When Y2CdP2Br2 [R3m] is calculated with r²SCAN, the lattice parameter a is 8.246 Å, the unit cell dimension c is 20.99 Å, the mass density is 4.126 g/cc and the average nearest-neighbor distance ⟨d_NN⟩ is 2.668 Å.
We ran SevenNet-0 (machine-learned potential) on SrGa4 [I4/mmm] and found that its enthalpy of formation is -0.4 eV/atom.
We ran GGA-PBE on NbWCr2N2 [P4/nmm] (+1.5% biaxial strain in the (100) plane, other dimensions held) and found that its computed band gap is 0.0 eV.
When HfSnSi2O8 [I-4m2] (+1% biaxial strain in the (110) plane) is calculated with GGA-PBE, the computed direct band gap is 2.538 eV.
When Sn3Ge3N8 [R3] is calculated with GGA-PBE (remark: without LO-TO splitting), the highest phonon wavenumber at q = 0 (without LO–TO splitting) is 776 cm^-1.
When dhcp copper is calculated with LAK (remark: doubtful), the mean Fermi velocity ⟨v_F⟩ is 10.86 10⁵ m/s.
Experiment gives Si0.5Ge0.5 (alloy, amorphous) an optical gap of 1.45 eV (film, hydrogenated a-Si,Ge:H, about 50 at.% Ge, glow discharge, Tauc plot). When wurtzite SiGe [P63mc] (at 2 GPa) is calculated with GW (G0W0 from PBE), the computed band gap is 0.9 eV.
When ScTaBi2Cl2 [P2/m] (at 4 GPa) is calculated with PBE+D3(BJ), the computed band gap is 0.0 eV.